Within MACE-MPA-0 (machine-learned potential), D022 NbAl<sub>3</sub> (ε<sub>biax</sub> = -0.8% in the (110) plane) (remark: without LO-TO splitting) is found to have a top zone-centre optical mode of 383 cm⁻¹.